First-principles data

## alpha-quartz SiO2, mercury-on-silicon substitution (HgSi), total magnetization (μB): 1 for q = +1, 0 for q = 0
HISS results
remark: it has rearranged away from the named sites; the same atoms are lower as another defect; this method missed its lab check
transition level ε(1+/0) measured from the VBM: 1.26 eV
transition level ε(1+/0) measured down from the CBM: 7.71 eV

## OH-terminated amorphous Ta2O5 (4.7 OH nm⁻²), reaction O-H* + Ru(tmm)(CO)3 → O-Ru(CO)3(tmm·H)* (Ru(tmm)(CO)3 = tricarbonyl(trimethylenemethane)ruthenium) at a full inhibitor layer of butanethiol (bound by BuSH + OH* → C4H9S* + H2O; 3.1 per nm²), less one molecule per cell,, cell footprint 1.27 nm²
ωB97M-V//r2SCAN+rVV10 results
remark: not checked against measurements; one patch of a glass that a learned potential made; the slab has a lower form
reaction energy before product desorption, relative to the separated reactants: -1.15 eV

## gas-phase dissociative electron attachment e⁻ + Sn(vinyl)2 → Sn(vinyl)⁻ + C2H3
B2GP-PLYP-D3(BJ)//ωB97X-D3(BJ) results
remark: not checked against measurements
thermodynamic threshold (T = 0 K): 1.84 eV

## ZnPt5P (space group P4/mmm, No. 123), r2SCAN-optimized geometry
r2SCAN + SOC results
areal ballistic conductance for transport normal to the (001) plane: 0.410 ×10¹⁵ S/m²
areal ballistic conductance for transport normal to the (100) plane: 0.467 ×10¹⁵ S/m²
areal ballistic conductance for transport normal to the (110) plane: 0.474 ×10¹⁵ S/m²
areal ballistic conductance for transport normal to the (101) plane: 0.461 ×10¹⁵ S/m²
areal ballistic conductance for transport normal to the (111) plane: 0.472 ×10¹⁵ S/m²

## OH-terminated amorphous HfO2 (6.7 OH nm⁻²), HfCl4 adsorbed on a full inhibitor layer of ethanol (bound by EtOH + OH* → C2H5O* + H2O; 5.9 per nm²), less one molecule per cell,, cell footprint 1.19 nm²
transition-state theory on r2SCAN+rVV10 results
remark: not checked against measurements; it binds more strongly between the inhibitors; one patch of a glass that a learned potential made; rates may be too high at low temperature; with estimated vibrations
Arrhenius activation energy for molecular desorption (250 °C): 0.47 eV
lg(A/s⁻¹) for desorption of the undissociated molecule, T = 250 °C: 16.5
base-10 logarithm of the rate constant for desorption of the intact molecule in s⁻¹ at 150 °C: 10.9
base-10 logarithm of the rate constant for desorption of the intact molecule in s⁻¹ at 250 °C: 12.0
base-10 logarithm of the rate constant for desorption of the intact molecule in s⁻¹ at 350 °C: 12.7

## alpha-Al2O3 (space group R-3c, No. 167), oxygen self-interstitial (O_i), charge -2, atom: Al with 6 O at 1.78 to 2.09 Å, 3.9 Å from the defect
PBEsol ΔSCF on r2SCAN geometries results
remark: such values missed their lab check, which had only other elements
Al 2p BE shift vs. pristine crystal: -0.89 eV

## GaN(10-10) clean surface, reaction Ge (adatom) + Ga (top layer) → Ge (top layer) + Ga (adatom) (incorporation of an adatom), cell cross-section 1.32 nm² parallel to the surface
RPBE//r2SCAN+rVV10 results
remark: not checked against measurements
incorporation energy (negative if favourable): -0.62 eV

## β-Ga2O3 (space group C2/m), Ge on Ga's site next to a vacancy of Ga, charge -1, spin 1/2, on the Ga site with 4 O at a mean 1.84 Å and the Ga site with 4 O at a mean 1.84 Å, about Cs symmetry, nucleus: Ge with 6 O at 1.84 to 1.95 Å, part of the defect, 3.82 Å from the atom with the most spin
r2SCAN on HSE06 geometries results
remark: this charge is never the stable one
C_Q(⁷³Ge): 39.8 MHz
Voronoi atomic spin population ρ: -0.001 electrons

## clean (100)-oriented TiN surface, octylphosphonic acid adsorbed, 1.78 nm² supercell, gas pressure 10 Pa
transition-state theory on rev-vdW-DF2//r2SCAN+rVV10 results
remark: not checked against measurements; crowded by its periodic images; the adsorbed molecule has all but reacted
log10 of the fractional coverage of physisorbed or chemisorbed intact molecules in equilibrium with the gas at 250 °C, not counting reactions: -1.9

## hexagonal GaN, iridium-on-gallium substitution (IrGa), total magnetization (μB): 2 for q = 0, 3 for q = -1
r2SCAN results
remark: such values missed their lab check
Franck–Condon energy E_FC in final charge state 0, from the ground-state geometry of initial charge state -1: 0.61 eV
Huang–Rhys factor for lattice relaxation after the charge-state change -1 → 0, evaluated in charge state 0: 24
energy of the effective phonon mode at charge 0, 1D configuration coordinate for the 0/-1 transition: 21 meV
Franck–Condon energy E_FC in final charge state -1, from the ground-state geometry of initial charge state 0: 0.62 eV
Huang–Rhys factor for lattice relaxation after the charge-state change 0 → -1, evaluated in charge state -1: 24
energy of the effective phonon mode at charge -1, 1D configuration coordinate for the 0/-1 transition: 21 meV

## hydroxylated m-ZrO2(-111), bridging OH coverage 4.5 nm⁻², reaction C4H12NOSi* + H2 → C4H13NOSi + H* at a full inhibitor layer of bis(dimethylamino)dimethylsilane (bound by SiMe2(NMe2)2 + H* → SiC4H12N* + C2H7N; 2.3 per nm²), 1.33 nm² supercell, gas pressure 10 Pa
transition-state theory on ωB97M-V//r2SCAN+rVV10 results
remark: r2SCAN+rVV10 missed its lab check on layers' densities and losses; other bonds change too; with estimated vibrations
k_B T² d ln k_des/dT for the gaseous product at 250 °C: 1.27 eV
lg(k_des/s⁻¹) for gaseous product desorption, T = 250 °C: 9.0

## PtSi (space group Pnma, No. 62), platinum self-interstitial (Pt_i)
r2SCAN + dilute-defect thermodynamics results
remark: not checked against measurements; the crystal distorts easily, so it may depend on the cell; may depend on the cell's size
effective energy of formation of the defect at low temperature, stoichiometric crystal: 2.97 eV

## isolated neutral Ga–W atom pair, spin treatment: unrestricted, state: lowest found
scalar-relativistic r2SCAN results
net number of unpaired electrons at 0.8 Å: 1
net number of unpaired electrons at 0.9 Å: 1
net number of unpaired electrons at 1 Å: 1
net number of unpaired electrons at 1.1 Å: 3
net number of unpaired electrons at 1.2 Å: 3
net number of unpaired electrons at 1.3 Å: 3

## a-Si3N4 with an areal density of 4.3 per nm² for NH2 and 4.3 per nm² for NH, reaction N-H* + Zr(NMe2)4 → N-Zr(NMe2)3* + HNMe2 (Zr(NMe2)4 = tetrakis(dimethylamido)zirconium), cell footprint 1.16 nm²
optB88-vdW//r2SCAN+rVV10 results
remark: r2SCAN+rVV10 missed its lab check on barriers; crowded by its periodic images; its edge-sharing tetrahedra may be unusually reactive; one patch of a glass that a learned potential made; the slab has a lower form
reaction barrier from the adsorbed state: 0.35 eV
E_TS − E(separated reactants): -0.98 eV

## isolated neutral Si–Mo atom pair, lowest-energy electronic solution found, vs. two non-interacting atoms
scalar-relativistic PBE0 results
remark: not checked against measurements
interaction energy ΔE_int at 0.5 Å: 1128.2 eV
interaction energy ΔE_int at 0.6 Å: 637.7 eV
interaction energy ΔE_int at 0.7 Å: 391.7 eV
interaction energy ΔE_int at 0.8 Å: 251.6 eV
interaction energy ΔE_int at 0.9 Å: 162.9 eV
interaction energy ΔE_int at 1 Å: 104.5 eV

## the gas-phase silylation TiCl4 + SiH2Cl2 → Ti(SiHCl2)Cl3 + HCl
transition-state theory with Eckart tunneling on r2SCAN-D4//ωB97X-D3(BJ) results
remark: not checked against measurements
decadic logarithm of the reaction rate constant in cm³ per molecule per second at 100 °C in the high-pressure limit: -39.9
decadic logarithm of the reaction rate constant in cm³ per molecule per second at 200 °C in the high-pressure limit: -34.4
decadic logarithm of the reaction rate constant in cm³ per molecule per second at 300 °C in the high-pressure limit: -30.8
decadic logarithm of the reaction rate constant in cm³ per molecule per second at 400 °C in the high-pressure limit: -28.3

## amorphous InZnO_x (In/Zn = 1/3), Zn atom (neighbours O at 1.95, 1.98 and 2.01 Å; nearest metal Zn at 2.88 Å; 1.91 Å from the defect) with the most spin in its sphere at an O vacancy (charge +1; the missing O was bonded to 4 Zn; nearest metals Zn at 1.9 Å, Zn at 2.1 Å, Zn at 2.3 Å, Zn at 2.4 Å and Zn at 3.4 Å)
HSE06 on r2SCAN geometries results
remark: not checked against measurements; a learned potential made the glass; the structure isn't a minimum in HSE06; it may ionize in a larger cell; the isotropic part lacks core polarization; this form is never the stable one in HSE06
isotropic part of the ⁶⁷Zn hyperfine interaction: 277 MHz
principal ⁶⁷Zn hyperfine coupling constant of smallest magnitude: 268 MHz
intermediate-magnitude principal value of the ⁶⁷Zn hyperfine tensor: 269 MHz
principal ⁶⁷Zn hyperfine coupling constant of largest magnitude: 293 MHz

## W (space group Im-3m, No. 229), pure shear stress on the (110) plane in the [1-10] direction
r2SCAN results
shear stress (true) at 17.5% applied shear strain: 20.5 GPa
shear stress (true) at 19.2% applied shear strain: 20.0 GPa
shear stress (true) at 21% applied shear strain: 19.2 GPa

## gas-phase dissociative ionization e⁻ + GeMe3(SiCl3) → GeMe3 + SiCl3⁺ + 2 e⁻
ωB97M-V//ωB97X-D3(BJ) results
remark: not checked against measurements
thermodynamic threshold (T = 0 K): 11.13 eV

## amorphous In-Ga-Zn oxide (In:Ga:Zn = 1:3:6), O atom (of a hydroxyl; neighbours Zn at 2.00 Å (which has 4 O), Zn at 2.12 Å (5 O), Zn at 2.19 Å (5 O); H at 0.990 Å; 0.99 Å from the defect) at interstitial H (charge +1; as a hydroxyl; nearest metals Zn at 2.4 Å, Zn at 2.5 Å, Zn at 2.6 Å, Zn at 2.8 Å and Zn at 2.9 Å)
r2SCAN results
remark: such values missed their lab check; a learned potential made the glass; includes a lasting rearrangement of the glass
¹⁷O quadrupolar coupling constant C_Q: -4.41 MHz
η_Q: 0.04

## gas-phase dissociative electron attachment e⁻ + TiCl4(OMe2) → TiCl4⁻ + Me2O
ωB97M-V//ωB97X-D3(BJ) results
remark: not checked against measurements
thermodynamic threshold (T = 0 K): -2.70 eV

## gaseous InF3(thf), name: trifluoro(tetrahydrofuran)indium
ωB97M-V//ωB97X-D3(BJ) results
O 2p contribution to the orbital from which the electron is removed in vertical ionisation: 58 %
H 1s contribution to the orbital from which the electron is removed in vertical ionisation: 21 %
C 2p contribution to the orbital from which the electron is removed in vertical ionisation: 15 %
rms radius of the hole orbital for vertical ionization: 1.6 angstrom

## gaseous Rh(NH2)(chd), name: amido(1,3-cyclohexadiene)rhodium
PBE0-D3(BJ)//ωB97X-D3(BJ) results
remark: not checked against measurements
IE_v: 7.34 eV
adiabatic ionisation potential (AIP): 7.03 eV
EA_adiab: 0.27 eV
vertical detachment energy of the anion: 0.72 eV

## MoO2Br2 + N2H4 → MoO2(NH2NH)Br + HBr (gas-phase protonolysis)
ωB97M-V//ωB97X-D3(BJ) results
remark: this method missed its lab check on activation energies
enthalpy of the singlet transition state for step 2 of 2 relative to the separated reactants at 298 K: -0.2 kJ mol⁻¹